DFT results

[r2SCAN] CoAuBi3 (space group P21/m), -1% biaxial strain in the (001) plane: largest Bi–ligand distance in the first coordination shell = 2.990 angstrom, relative change in the (001) interplanar spacing = 1.395 %
[HSE06] perovskite BiInO3 (space group Pna21) (remark: doubtful: two programs disagree under PBEsol): largest Bi–ligand distance in the first coordination shell = 2.930 angstrom
[PBEsol] monoclinic ScBiO3 (space group Cc), (001) biaxial strain, ε = -1.5%: largest Bi–ligand distance in the first coordination shell = 2.447 angstrom, relative change in the (001) interplanar spacing = 0.964 %
[r2SCAN] monoclinic Na2YBiTe3Se (space group Pm), (010) biaxial strain, ε = -1%: largest Bi–ligand distance in the first coordination shell = 3.123 angstrom, relative change in the (010) interplanar spacing = 0.545 %
[r2SCAN] monoclinic Sr2AuBiO6 (space group C2/m), (010) biaxial strain, ε = +1.6%: largest Bi–ligand distance in the first coordination shell = 2.162 angstrom, relative change in the (010) interplanar spacing = -1.475 %
[r2SCAN] orthorhombic CsBi2F7 (space group Cmmm), pressurized to 7.5 GPa: largest Bi–ligand distance in the first coordination shell = 2.309 angstrom, ΔV/V = -10.73 %
[r2SCAN] Ba2BiTaO6 (space group C2/m), +1% biaxial strain in the (100) plane: largest Bi–ligand distance in the first coordination shell = 2.373 angstrom, relative change in the (100) interplanar spacing = -0.637 %
[r2SCAN] monoclinic Na2YBiO4 (space group P2/m), pressurized to 2.5 GPa: largest Bi–ligand distance in the first coordination shell = 2.384 angstrom, ΔV/V = -2.913 %